HgCdSe2 (I-42d), Cd(i)^{0} center, simulation box of 32 atoms
functional: DFT (r2SCAN)
largest shift of a host atom: 2.993 Å

Ba3Cu3Si2 (R-3m), neutral H interstitial, 32-atom cell
functional: DFT (r2SCAN)
largest shift of a host atom: 0.539 Å

MgGeP2O8 (C2/m), neutral H interstitial, 48-atom cell
functional: DFT (r2SCAN)
largest shift of a host atom: 0.183 Å

In6Au7Sb2 (P-3m1), O(i)^{0} center, simulation box of 45 atoms
functional: DFT (r2SCAN)
largest shift of a host atom: 0.574 Å

RbKSn2Bi2 (P3m1), neutral Bi interstitial, 24-atom cell
functional: DFT (r2SCAN)
largest shift of a host atom: 1.702 Å

RuLa2Ca2 (P4/mmm), C(i)^{0} center, simulation box of 30 atoms
functional: DFT (r2SCAN)
largest shift of a host atom: 0.337 Å

La2HfZrO7 (Imma), neutral Hf interstitial, 44-atom cell
functional: hybrid DFT (HSE06)
largest shift of a host atom: 0.475 Å

LaCu4Al8 (Immm), neutral Al interstitial, 26-atom cell
functional: DFT (r2SCAN)
remark: doubtful: a label or description may not fit the structure that was computed
largest shift of a host atom: 2.507 Å

CdPbSeTe (P1), Te(i)^{0} center, simulation box of 36 atoms
functional: rVV10
largest shift of a host atom: 2.205 Å

NiCoScGe2 (I-4m2), C(i)^{0} center, simulation box of 25 atoms
functional: DFT (r2SCAN)
largest shift of a host atom: 0.240 Å

MgLiCsS2 (I-4m2), Cs(i)^{0} center, simulation box of 25 atoms
functional: DFT (r2SCAN)
largest shift of a host atom: 1.172 Å

Ba4SrSn3O12 (Im-3m), neutral Sn interstitial, 40-atom cell
functional: DFT-PBEsol
largest shift of a host atom: 0.751 Å